Zn₂SiO₅ [Cm], Al dopant on a Zn site (Al(Zn)), 1 out of 8 / PBEsol / net spin magnetisation per cell: 1 Bohr magnetons / maximum local spin moment: 0.457 Bohr magnetons
Ru2CoAl3 [P4/nmm], neutral Ru-on-Al antisite (8-fold site), 24-atom cell / r2SCAN+rVV10 (remark: doubtful) / net spin magnetisation per cell: 2.298 Bohr magnetons
HgNa₂Br₄ [Cmmm], neutral Hg-on-Na antisite defect (Hg(Na)), periodic cell with 28 atoms / r2SCAN / net spin magnetisation per cell: 1 Bohr magnetons / maximum local spin moment: 0.454 Bohr magnetons
Cs₅HBr₄ [Fmmm], S dopant on a Br site (S(Br)) (site 2 of 2), 1 out of 12 / HSE06 (remark: doubtful) / net spin magnetisation per cell: 1 Bohr magnetons
TlP₅ [Pmc2₁], Si dopant on a P site (Si(P)) (site 4 of 8), 1 out of 20 / TPSS (remark: doubtful) / net spin magnetisation per cell: 0.333 Bohr magnetons / maximum local spin moment: 0.072 Bohr magnetons
FeCaO₂Cl [C2/m], Ag dopant on a Ca site (Ag(Ca)), 1 out of 6 / r2SCAN (remark: not the ground state) / net spin magnetisation per cell: 29 Bohr magnetons / maximum local spin moment: 3.919 Bohr magnetons
CoCs₃Cl₅ [I4/mcm], Br dopant on a Cl site (Br(Cl)) (next to 1 Co), 1 out of 20 / r2SCAN / net spin magnetisation per cell: 12 Bohr magnetons / maximum local spin moment: 2.543 Bohr magnetons
AgK₅O₂Cl₂ [Cmmm], neutral K-site vacancy (V(K)) (13-fold site), periodic cell with 30 atoms / mBEEF / net spin magnetisation per cell: 1 Bohr magnetons / maximum local spin moment: 0.177 Bohr magnetons
Rb3NaW2O8 [P-3m1], Cl substituting for O (2-fold site), 1 in 24 / PBEsol / net spin magnetisation per cell: 1 Bohr magnetons
ZnTiSiO5 [Cc], Al substituting for Si, 1 in 4 / r2SCAN / net spin magnetisation per cell: 1 Bohr magnetons / maximum local spin moment: 0.675 Bohr magnetons
Al₂TeSe [P3m1], Zn dopant on an Al site (Zn(Al)) (site 2 of 4), 1 out of 16 / HSE06+D3(BJ) (remark: doubtful) / net spin magnetisation per cell: 0.500 Bohr magnetons / maximum local spin moment: 0.045 Bohr magnetons
Sn₂Hg₂RbCs₃ [Pm], neutral Rb-site vacancy (V(Rb)), periodic cell with 32 atoms / MS0 / net spin magnetisation per cell: 1 Bohr magnetons / maximum local spin moment: 0.085 Bohr magnetons
YAcNa₂S₄ [P2/m], neutral Ac-site vacancy (V(Ac)), periodic cell with 32 atoms / PBEsol+SOC / net spin magnetisation per cell: 2.966 Bohr magnetons / maximum local spin moment: 0.253 Bohr magnetons / maximum absolute m_orb over all atomic sites: 0.008 Bohr magnetons
Cu₅Sc₅O₁₃ [P1], Y dopant on a Sc site (Y(Sc)) (site 3 of 5), 10% Y substitution / PBEsol (remark: doubtful: the cells may be in different spin or electronic states, so their differences needn't come from the stated change) / net spin magnetisation per cell: 2 Bohr magnetons / maximum local spin moment: 0.462 Bohr magnetons
La2Y3LuO9 [P3m1], neutral La vacancy (site 1 of 2), 45-atom cell / PBEsol / net spin magnetisation per cell: 3 Bohr magnetons / maximum local spin moment: 0.420 Bohr magnetons
beta-GaS [P6₃/mmc], Ru dopant on a Ga site (Ru(Ga)), 1 out of 16 / HSE06+D3(BJ) (remark: doubtful) / net spin magnetisation per cell: 0.500 Bohr magnetons / maximum local spin moment: 0.406 Bohr magnetons